Simulation summary

Formula, Space group, System, Theory, Result
CrW2CN2, Amm2, -1% strain applied along the [100] axis, PET-OMat-S (machine-learned potential), "energy relative to the unstrained cell 2.325 meV/atom; uniaxial stress, positive in tension -7.613 GPa"
ZrTa8AlC6, P-6m2, -0.8% biaxial strain in the (0001) plane, SevenNet-l3i5 (machine-learned potential), "energy relative to the unstrained cell 1.818 meV/atom; mean in-plane stress, positive in tension -2.752 GPa"
BaFCl, P4/nmm, "ε_biax = -1.5% in the (100) plane, all other strains zero", PET-OMat-S (machine-learned potential), "energy relative to the unstrained cell 3.393 meV/atom; mean in-plane stress, positive in tension -1.546 GPa"
MgZn3S3Se, R3m, +0.5% strain applied along the [1-100] axis, PET-OMAD-S (machine-learned potential), "energy relative to the unstrained cell 0.115 meV/atom; uniaxial stress, positive in tension 0.368 GPa"